Simulation summary

[PBEsol + transition-state theory with r²SCAN vibrations] tetragonal zirconium trialuminide (Al3Zr) in No. 139, off-stoichiometric, +0.2 at.% Al, Strukturbericht D0_23 (remark: the same calculation in r2SCAN missed its lab check on diffusion in compounds; a lower path may exist): diffusion activation energy Q of Zr in the c direction at 300 °C (net atomic transport, not tracer) = 4.94 eV, log10 of the mass-transport (non-tracer) diffusion coefficient of Zr along the c axis in cm²/s at 100 °C = -66.9, log10 of the mass-transport (non-tracer) diffusion coefficient of Zr along the c axis in cm²/s at 300 °C = -43.6, log10 of the mass-transport (non-tracer) diffusion coefficient of Zr along the c axis in cm²/s at 400 °C = -37.2
[RPBE + transition-state theory with r²SCAN vibrations] orthorhombic zirconium disilicide (ZrSi2) in No. 63, 0.2 at% Si above stoichiometry (remark: the same calculation in r2SCAN missed its lab check on diffusion in compounds; a lower path may exist): activation energy for net-transport (not tracer) diffusion of Zr along the a axis at 300 °C = 2.84 eV, log₁₀(Da / cm² s⁻¹) for net Zr transport at 100 °C (non-tracer) = -44.7, log₁₀(Da / cm² s⁻¹) for net Zr transport at 300 °C (non-tracer) = -31.2, log₁₀(Da / cm² s⁻¹) for net Zr transport at 400 °C (non-tracer) = -27.5